HfZr2Cu (space group P4/mmm), (110) surface, 8.9 Å film
functional: HSE06
density of states within about 0.2 eV of the Fermi level: 0.941 states/eV per atom

magnesium titanium oxide (MgTi3O6) (space group R-3, rhombohedral), (11-20)-oriented surface, film 5.2 angstroms in thickness
functional: HISS
calculated smallest direct gap: 2.199 eV

PtAu8Ag6 intermetallic (space group R-3, rhombohedral)
functional: EAM (force field)
shear modulus (Hill average): 20.86 GPa
Young's modulus (Hill average): 59.48 GPa
elastic constant C11: 175.4 GPa
elastic constant C12: 117.4 GPa
elastic constant C13: 109.1 GPa
elastic constant C33: 180.4 GPa

indium gallium aluminum phosphide (InGa3AlP5) (space group Imm2, orthorhombic), As substituting for P (AsP) (site 3 of 5), 10% As-doped
functional: r²SCAN+D4
calculated widest gap near the Fermi level: 1.619 eV
calculated gap between filled and empty levels: 1.619 eV

ZrTiSe2S2 (space group P2/m)
functional: SOGGA11
remark: doubtful: it includes the strain energy of another functional's geometry
energy of mixing from ZrTiSe4 and ZrTiS4 in the P2/m structure: -11.86 meV/atom

Sc2Ru3Co intermetallic (space group R-3m, rhombohedral), Ni substituting for Co (NiCo), on 1 of 4 sublattice sites
functional: PET-OMat-S (machine-learned potential)
substitution energy: -0.27 eV

KB3H8 (space group P21/m), Al substituting for B (4-fold site), 1 in 12
functional: r²SCAN
substitution energy: 0.54 eV

gallium orthotantalate (space group Cmmm, orthorhombic), F substituting for O (FO) (next to 1 Ga and 2 Ta), on 1 of 16 sublattice sites
functional: r²SCAN+D3(BJ)-ATM
substitution energy: 0.32 eV

Zn6SSe2Te3 (space group Cm, monoclinic), neutral S-on-Te antisite (STe) (site 2 of 3), 24-atom supercell, referenced to the pure elements
functional: GGA-PBEsol
formation energy: -0.79 eV

In2AlPAs2 (space group I-4m2, tetragonal)
functional: PET-OMAD-S (machine-learned potential)
elastic constant C44: 38.69 GPa
Poisson's ratio (Hill average): 0.295
Vickers hardness (empirical estimate): 4.408 GPa
longitudinal speed of sound in a polycrystal: 4.593 km/s
transverse speed of sound in a polycrystal: 2.475 km/s
elastic Debye temperature: 279.8 K

In2PSb (space group Pm, monoclinic), Al substituting for In (AlIn) (site 4 of 6), on 1 of 12 sublattice sites
functional: mBEEF
remark: doubtful: it includes the strain energy of another functional's geometry
substitution energy: -0.51 eV

lithium radium iron fluoride (LiRaFeF6) (space group P312, trigonal), (11-20)-oriented surface, film 5.3 angstroms in thickness
functional: HISS
largest spin moment on one atom: 4.244 μB

calcium zirconium vanadium oxide (CaZrV2O8) (space group I-4m2, tetragonal), (100)-oriented surface, film 7.0 angstroms in thickness
functional: r²SCAN
ionization energy: 7.77 eV

Al6P3As2Sb (space group Cm, monoclinic)
functional: HSE06
calculated widest gap near the Fermi level: 1.454 eV
calculated gap between filled and empty levels: 1.454 eV

Mg2TiAu3 intermetallic (space group P4/mmm, tetragonal)
functional: OFR2
density of states within about 0.2 eV of the Fermi level: 0.495 states/eV per atom
spin polarisation near the Fermi level: 16.62 %
largest spin moment on one atom: 0.733 μB

Y2O2BrI (space group P4mm, tetragonal), freestanding sheet, 1L
functional: r²SCAN+D3(BJ)-ATM
electron affinity: 2.48 eV

tantalum titanium vanadium carbide (Ta3TiVC5) (space group I4mm, tetragonal), (110)-oriented surface, film 4.4 angstroms in thickness
functional: r²SCAN
work function: 3.36 eV

calcium dioxide(010) (space group C2/c, monoclinic), film 3.5 angstroms in thickness
functional: WC
surface energy: 1.11 J/m2

cesium neodymium sulfide (CsNdS2) (space group R-3m, rhombohedral), (11-20)-oriented surface, film 4.2 angstroms in thickness
functional: HLE17
ionization energy: 5.71 eV

TiSi3O8 (space group Immm, orthorhombic)
functional: rigid-ion Morse (force field)
bulk modulus: 278 GPa

Sr2IrGa2 (space group C2/m)
functional: PET-OMat-S (machine-learned potential)
shear modulus (Hill average): 15.63 GPa
Young's modulus (Hill average): 41.35 GPa
Poisson's ratio (Hill average): 0.323
longitudinal speed of sound in a polycrystal: 3.056 km/s
transverse speed of sound in a polycrystal: 1.563 km/s
elastic Debye temperature: 175.2 K

Ga3Al2N2P3 (space group I-4m2, tetragonal)
functional: r²SCAN+D3(BJ)
hole mass (harmonic mean over directions): 0.284 m_e

calcium nickel silver germanide (CaNiAgGe) (space group P4/nmm, tetragonal), Ga substituting for Ge (GaGe), on 1 of 8 sublattice sites
functional: HSE06
substitution energy: 0.21 eV

MgCd2STe2 (space group Cm, monoclinic)
functional: PET-MAD-S 1.6 (machine-learned potential)
lowest optical phonon at the zone centre (negative if imaginary): 38.22 cm⁻¹